DFT results

- tetragonal TiHf₃C₂N₂ (P4mm), (110) facet, film thickness 6.8 Å: PBE density of states within about 0.2 eV of the Fermi level 0.260 states/eV per atom
- orthorhombic SnNiRuSi (Pmn2₁): PBE density of states within about 0.2 eV of the Fermi level 0.439 states/eV per atom
- tetragonal AgTi (P4/nmm), (110) facet, film thickness 6.0 Å: LDA density of states within about 0.2 eV of the Fermi level 1.213 states/eV per atom
- B1 hafnium monocarbide, (001) facet, film thickness 18.4 Å: PBE density of states within about 0.2 eV of the Fermi level 0.122 states/eV per atom
- ZrPtSi2 (Pmn21): WC density of states within about 0.2 eV of the Fermi level 0.284 states/eV per atom
- eta2-AlCu (C2/m), (100) surface, 10.9 Å film: revPBE density of states within about 0.2 eV of the Fermi level 0.308 states/eV per atom
- Co2PBr (P-6m2), (11-20) surface, 8.1 Å film: PBE density of states within about 0.2 eV of the Fermi level 0.805 states/eV per atom
- rock-salt titanium mononitride (Fm3̄m), (001) facet, film thickness 8.5 Å: LDA (VWN) density of states within about 0.2 eV of the Fermi level 0.537 states/eV per atom
- tetragonal V₄TiSi₃ (I4/mcm), (101) facet, film thickness 6.3 Å: LDA density of states within about 0.2 eV of the Fermi level 1.068 states/eV per atom
- tetragonal Fe₂BaPAs (I4mm), (100) facet, film thickness 5.7 Å: PBEsol (remark: doubtful) density of states within about 0.2 eV of the Fermi level 1.252 states/eV per atom
- hexagonal close-packed yttrium, (112̄0) facet, film thickness 5.4 Å: LDA density of states within about 0.2 eV of the Fermi level 2.081 states/eV per atom
- orthorhombic PtTiSi₂ (Pmn2₁), (100) facet, film thickness 8.1 Å: PBE density of states within about 0.2 eV of the Fermi level 0.487 states/eV per atom
- NiPdGeSi, (010) thin film, ca. 12 Å thick, in the ordered crystal's own setting: r2SCAN density of states within about 0.2 eV of the Fermi level 0.519 states/eV per atom
- oP10-iron tetraboride: PBE density of states within about 0.2 eV of the Fermi level 0.312 states/eV per atom
- ScAuGe (P63mc): r2SCAN (remark: doubtful) density of states within about 0.2 eV of the Fermi level 0.140 states/eV per atom
- tetragonal Al₂NiRh (P4/mmm): PBEsol density of states within about 0.2 eV of the Fermi level 0.441 states/eV per atom, mean Fermi velocity 4.483 10⁵ m/s